formula & symmetry & theory & perceptual lightness L* & CIELAB a* & b* & colour coordinate C* (CIELAB) \\
\hline
SrNi$_2$Cu$_4$ & No. 139 & DFT (r2SCAN) & 80 & 0.00 & 4 & 4 \\
Ta$_3$Cr$_8$Ga & No. 156 & DFT (r2SCAN) & 82 & -1 & -1 & 1 \\
MnCoIr6 & P4/mmm & DFT (r2SCAN) & 87 & 1 & -2 & 2 \\
Pd$_2$InGe & No. 11 & DFT (r2SCAN) & 80 & 1 & 1 & 2 \\
Ti$_4$AuZnN$_2$ & No. 187 & DFT (r2SCAN) & 77 & 2 & -2 & 3 \\
Y$_3$TiPd$_{12}$ & No. 123 & DFT (r2SCAN) & 76 & 2 & -5 & 6 \\
KTcP & No. 129 & r2SCAN+rVV10 & 57 & 3 & -4 & 5 \\
CaRh$_2$Zn$_2$B & No. 123 & DFT (r2SCAN) & 72 & 1 & 3 & 3 \\
La$_3$Zn$_2$Ga$_3$ & No. 63 & DFT (r2SCAN) & 81 & -1 & 1 & 2 \\
LaNiRhSi2 & P4/nmm & DFT (r2SCAN) & 74 & -4 & -1 & 4 \\
CaCu$_4$Ga$_6$ & No. 187 & DFT (r2SCAN) & 87 & 1 & 0.00 & 1 \\
Ca$_2$Ni$_3$PtSn$_4$ & No. 115 & DFT (r2SCAN) & 78 & 3 & 10 & 11 \\
CaMg$_5$In$_2$ & No. 71 & DFT (r2SCAN) & 89 & -2 & 1 & 2 \\
AuZr$_2$S$_4$ & No. 227 & DFT (r2SCAN) & 67 & 3 & 0.00 & 3 \\
CaLaGa$_2$ & No. 225 & DFT (r2SCAN) & 85 & -4 & -3 & 5 \\
CuAu$_5$Ga$_2$ & No. 55 & DFT (r2SCAN) & 87 & 0.00 & 5 & 5 \\
Ta$_4$Nb$_5$Pd & No. 123 & DFT (r2SCAN) & 82 & 1 & 11 & 11 \\
Nd$_2$Mn$_3$Cu$_9$P$_7$ & No. 174 & DFT (r2SCAN) & 76 & -1 & 3 & 3 \\
Ti$_2$VCo$_3$ & No. 123 & DFT (r2SCAN) & 77 & 0.00 & -4 & 4 \\
LiCrAl$_6$ & No. 123 & DFT (r2SCAN) & 86 & -1 & 1 & 1 \\
Cu6ScO8 & Fm-3m & DFT (r2SCAN) & 52 & -3 & -2 & 4 \\
La$_6$AuAs$_5$ & No. 12 & r2SCAN+rVV10 & 68 & 3 & 8 & 9 \\
CaZn$_2$Al$_4$ & No. 65 & DFT (r2SCAN) & 87 & 0.00 & -1 & 1 \\
PrOs$_2$ & No. 227 & DFT (r2SCAN) & 85 & 5 & -2 & 6 \\